DFT results

* adsorbed CH3OH splitting into adsorbed CH3 and OH on Rh(211) predosed with 1.7 (EtCp) per nm², 1.78 nm² cell: rev-vdW-DF2 (remark: this method missed its lab check on clean surfaces' barriers; a lower path, on which other bonds change too, may exist) barrier height from the adsorbed reactant to the transition state 1.53 eV, reverse barrier referenced to the products adsorbed separately 2.44 eV, saddle-point energy with respect to the gaseous reactant 0.77 eV
* initially bare Si(100), with buckled dimers (p(2×2)), after adsorbing 0.8 S per nm², removal of one surface atom as Si(g), 1.18 nm² cell: r2SCAN+rVV10 (remark: not checked against measurements; an upper bound) removal energy at the easiest site found, with any ligands taken from the surface 4.86 eV
* monoclinic HfO2, v_O–N_O complex, on the O site with 4 Hf neighbours at a mean 2.20 Å and the O site with 3 Hf neighbours at a mean 2.08 Å, net spin 1 μB at charge 0 and 0 μB at charge -1, in a metastable form at charge -1: HSE06 mass-weighted atomic displacement between the relaxed 0 and -1 charge states 3.29 amu^½ Å, maximum atomic displacement between charge states 0 and -1 0.16 Å
* hydroxylated α-cristobalite SiO2(101) (single silanols, 4.9 OH/nm²), band of the Si-O stretch of OH bonded to La and Si (mixed with the Si-O stretch of OH bonded to Si; one mode per cell) at the reacting site before the step La-O-H* + HfCl4 → La-O-HfCl3* + HCl (earlier: LaCp3 binds at O-H and loses Cp as CpH, then H2O replaces the grafted group's Cp with OH, releasing CpH (twice)), 1.6 nm² cell: r2SCAN+rVV10 (remark: other bonds also changed, which the equation doesn't show) mean length of the bonds involved in the stretch 1.645 Å, longitudinal Cartesian force constant between the bonded atoms 23.9 eV/Å², relative weight of the specified vibration in the band 47 %